Simulation summary

According to r²SCAN, MoGeSi in P4/nmm has a volume of 14.2 Å³ per atom. At the r²SCAN level, OsSn in P213 shows a volume of 17.4 Å³ per atom.